First-principles data

Task: estimate the PET-OMat-S (machine-learned potential) result for 4H-SiC (initial space group P63mc).
Answer: energy relative to the C2 phase -708.5 meV per atom

Task: estimate the DFT-PBE result for hexagonal SiO2 [#180].
Answer: energy relative to the C2 phase -28.29 meV per atom